CaLaS2 (space group P4/mmm), (110) surface, 14.3 Å film / GGA-PBEsol / electron work function 2.22 eV
monoclinic Co5Cr (space group Cm) / vdW-DF2 (remark: doubtful) / density of states N(E) averaged over approximately E_F ± 0.2 eV 1.267 states/eV per atom / spin polarisation in the vicinity of the Fermi level -6.61 % / maximum site-projected spin moment 1.061 μ_B
MgHg4Te5 (space group R3m), (010) surface, 9.2 Å film / GGA-PBEsol / electron affinity 4.19 eV
Ta2V4RhNi (space group Pm) / LAK (remark: doubtful: it includes the strain energy of another functional's geometry) / mixing enthalpy with respect to Pm-3 V6RhNi and Pm-3 Ta6RhNi 36.82 meV atom⁻¹
tetragonal ZnRu3Si2(101) (space group P4/mmm), thickness t = 11.1 Å / MS-PBEl / electron work function 4.31 eV
Cd6SSeTe4 (space group Cm), neutral Cd vacancy (site 2 of 6), 24-atom cell, from the pure elements / r²SCAN / ΔE_f 3.00 eV
Ga2Te5 (space group I4/m) / r²SCAN / Hill shear modulus 17.89 GPa / Young's modulus E in the Hill approximation 40.75 GPa / elastic stiffness constant C11 41.59 GPa / elastic stiffness constant C12 -3.33 GPa / elastic stiffness constant C13 9.44 GPa / elastic stiffness constant C33 65.17 GPa
Sc2Rh6B (space group Fm-3m), neutral B interstitial, 36-atom cell / r2SCAN+SOC / density of states N(E) averaged over approximately E_F ± 0.4 eV 0.648 states/eV per atom
monoclinic ReW2S6 (space group Cm), freestanding sheet, layer number N = 1 / r2SCAN+D3(BJ) / energy of cleavage 0.46 J/m²
monoclinic Ge3SSeTe(010) (space group Cm), thickness t = 5.9 Å / HSE / theoretical band gap E_g 0.86 eV
GaZn2Y3, (110) thin film, t ≈ 8 Å, outermost Ga atoms replaced with Sn / GGA-PBEsol / electron work function 3.80 eV
monoclinic NbScO4 (space group C2/c) / GGA-PBEsol (remark: without LO-TO splitting) / highest-frequency Γ mode without LO–TO splitting 794 cm-1
Heusler AlRu2Nb, Zr_Nb, 1 in every 8 substituted / r²SCAN / density of states N(E) averaged over approximately E_F ± 0.4 eV 0.250 states/eV per atom
monoclinic Tl3Cs2I2Br3 (space group C2/m) / HSE / D_calc 4.899 g/cm^3 / average nearest-neighbor distance 3.415 angstrom / unit-cell parameter a 18.08 angstrom / cell parameter along the b axis 4.957 angstrom / unit-cell parameter c 12.82 angstrom / lattice parameter β (conventional cell) 125.9 deg
monoclinic V2Ca2O7(110) (space group C2/m), thickness t = 11.2 Å / r²SCAN / surface energy 0.60 J/m²
hexagonal Au2Nb (space group P6/mmm), Ti_Nb, 1 in every 9 substituted / LDA (VWN) / density of states N(E) averaged over approximately E_F ± 0.4 eV 0.372 states/eV per atom
hexagonal Sn3Co2RuSc3(10-10) (space group P-62m), thickness t = 6.4 Å / BEEF-vdW / electron work function 3.98 eV
triclinic In5Cu10B5Se18Br2 (space group P1), small pair separation / GGA-PBEsol / pair association energy (negative favors association) -0.741 eV
trigonal InCu8Mg3 (space group P3m1) / BEEF-vdW / density of states N(E) averaged over approximately E_F ± 0.4 eV 0.356 states/eV per atom
cubic Rh3Cr (space group Pm-3m) / r²SCAN / unit-cell parameter a 3.785 angstrom
monoclinic W3Ta2S8Se2 (space group Cm) / r2SCAN+D3(BJ) / enthalpy of formation -1.04 eV/atom
monoclinic BeAs2 (space group P2_1/c) / HSE / separation of the closest pair of atoms 2.217 angstrom
TaMn4Ga (space group F-43m), neutral Ga vacancy, 24-atom cell / HISS / density of states N(E) averaged over approximately E_F ± 0.4 eV 0.272 states/eV per atom / spin polarisation in the vicinity of the Fermi level -1.96 % / total spin moment per cell 52.9 μ_B / maximum site-projected spin moment 3.744 μ_B
rhombohedral TiBaO3 (space group R3m), Lu_Ba, 1 in every 9 substituted / GGA-PBEsol / ΔE_sub 0.21 eV